With DFT (PBEsol), we obtain for polar orthorhombic (Pca21) ZrO2 with La on 6.25% of the cation sites and compensating vacancies on 1.56% of the O sites ((111) film at -1% biaxial strain, one quasi-random Zr30La2O63 cell, uniform polarization reversal with the polar and spacer layers swapping roles) (remark: not checked against measurements) an activation barrier for ferroelectric switching of 35.6 meV per formula unit, a ΔE between final and initial polarization states, E_final − E_initial, with dopants kept on their original sites of 27.6 meV per formula unit and a ½ΔP on switching, c-axis component of 47.3 μC/cm².

With r2SCAN meta-GGA, we obtain for Mg-Zr co-doped wurtzite GaN with 16.7% Mg and 16.7% Zr on the cation sites (biaxially strained (+2%) (0001) film, single Ga₃₂Mg₈Zr₈N₄₈ SQS, coherent polarization reversal through the layered hexagonal phase) (remark: not checked against measurements) an activation barrier for ferroelectric switching of 246.2 meV per formula unit, a ΔE between final and initial polarization states, E_final − E_initial, with dopants kept on their original sites of -0.5 meV per formula unit and a ½ΔP on switching, c-axis component of 108.9 μC/cm².

Calculations on Al,H-codoped polar orthorhombic ZrO₂ (Pca2₁) with Al on 6.25% of cation sites and H on 3.12% of anion sites (zero stress, one Zr₃₀Al₂O₆₂H₂ SQS supercell, best unconstrained minimum-energy path found for switching 32 f.u.) with HSE06 on r²SCAN+rVV10 geometries (remark: not checked against measurements) yield an activation barrier for ferroelectric switching of 31.2 meV per formula unit.

With HSE06 on r²SCAN+rVV10 geometries, we obtain for the polar Pca2₁ phase of Hf₀.₇₅Zr₀.₂₅O₂ with 3.12 cat.% Ba and compensating vacancies on 1.56% of O sites (zero stress, single Hf₂₃Zr₈BaO₆₃ SQS cell, homogeneous polarization switching with polar and spacer layers interchanged) (remark: not checked against measurements; may be too low, as this method's own top may lie elsewhere; another path to the same state is lower) an activation barrier for ferroelectric switching of 54.3 meV per formula unit.

Calculations on oxygen-deficient ferroelectric o-phase Hf₀.₅Zr₀.₅O₂ (Pca2_1), uncompensated, O-site vacancy fraction 3.12% (ε = +2% (biaxial), (111) film, Hf₁₆Zr₁₆O₆₂ SQS supercell, uniform P reversal, spacer and polar layers trading places) with HSE06 on r²SCAN+rVV10 geometries (remark: not checked against measurements; may be too low, as this method's own top may lie elsewhere; another path to the same state is lower) yield an activation barrier for ferroelectric switching of 56.1 meV per formula unit.

Calculations on polar orthorhombic ZrO₂ (space group Pca2_1) with 6.25% of the cations replaced by La and 6.25% by Ta ((001) film biaxially strained by -2%, one Zr₂₈La₂Ta₂O₆₄ SQS, P reversal in 32 f.u., lowest path found, path unconstrained) with DFT-LDA (remark: not checked against measurements) yield an activation barrier for ferroelectric switching of 11.3 meV per formula unit.

With HSE06 on r²SCAN+rVV10 geometries, we obtain for the polar Pca2₁ phase of HfO₂ with 6.25 cat.% Ca and compensating vacancies on 3.12% of O sites ((001) film with ε_xx = ε_yy = 0% in the film plane, one Hf₃₀Ca₂O₆₂ SQS supercell, homogeneous reversal via space group Pbcm, O atoms traversing the cation planes) (remark: not checked against measurements) an activation barrier for ferroelectric switching of 179.9 meV per formula unit.

Calculations on polar orthorhombic Hf₀.₅Zr₀.₅O₂ (space group Pca2_1) with 6.25% of the cations replaced by Sr and 6.25% by W (zero stress, single Hf₁₄Zr₁₄Sr₂W₂O₆₄ SQS cell, homogeneous polarization switching with polar and spacer layers interchanged) with DFT-LDA (remark: not checked against measurements) yield an activation barrier for ferroelectric switching of 30.1 meV per formula unit, a ΔE between final and initial polarization states, E_final − E_initial, with dopants kept on their original sites of -6.4 meV per formula unit and a ½ΔP on switching, c-axis component of 55.3 μC/cm².